{"compound": "methyl-terminated amorphous SiO₂ with residual OH (2.8 Si-CH₃ and 1.4 OH per nm²), a model of SiOCH", "system": "reaction C3H9OSi* + H* → C3H10OSi at a full inhibitor layer of (dimethylamino)trimethylsilane (bound by SiMe3(NMe2) + H* → SiC3H9* + C2H7N; 0.7 per nm²), supercell area of 1.45 nm²", "method": "HSE06-D3(BJ)//r2SCAN+rVV10", "remark": "r2SCAN+rVV10 missed its lab check on layers' densities and losses; from a constrained structure, not a true saddle; one patch of a glass that a learned potential made; the products lie above the transition state; the saddle may be that of another motion; the slab may have a lower form", "E_a [eV]": 5.80}
{"compound": "monoclinic HfO₂", "system": "O vacancy, O site in a shell of 3 Hf, mean radius 2.08 Å, charge states +1 and 0 with net moments of 1 μB and 0 μB respectively, the 0 state being metastable", "method": "HISS", "remark": "such values missed their lab check", "Franck–Condon energy E_FC in final charge state +1, from the ground-state geometry of initial charge state 0 [eV]": 1.14, "Huang–Rhys factor on the q = +1 potential energy surface, starting from the q = 0 structure": 37, "effective vibrational energy ħΩ of the charge +1 state along the +1/0 configuration coordinate [meV]": 25, "Franck–Condon energy E_FC in final charge state 0, from the ground-state geometry of initial charge state +1 [eV]": 1.07, "Huang–Rhys factor on the q = 0 potential energy surface, starting from the q = +1 structure": 36, "effective vibrational energy ħΩ of the charge 0 state along the +1/0 configuration coordinate [meV]": 24}
{"compound": "Ge", "space_group": "Fd3̄m", "system": "K interstitial at the (111) intrinsic stacking fault, charge state +1", "method": "HSE06 on r2SCAN geometries (VASP)", "remark": "not checked against measurements", "minimum segregation energy over the fault sites (E_seg < 0 when bound) [eV]": -1.258}
{"compound": "4H-SiC", "space_group": "P63mc", "system": "B on Si's site next to B on Si's site, 4H polytype, charge -1, spin 1/2, on the hexagonal site of Si and the hexagonal site of Si, about C1 symmetry, nucleus: C with 4 Si at 1.88 to 1.89 Å, 2.96 Å from the atom with the most spin", "method": "DD-PBE0 on HSE06 geometries", "carbon-13 contact hyperfine coupling [MHz]": 13.1, "dipolar ¹³C hyperfine coupling constant T (A∥ = a_iso + 2T) [MHz]": 3.96, "spin density integrated over the atom's Voronoi cell [electrons]": 0.036}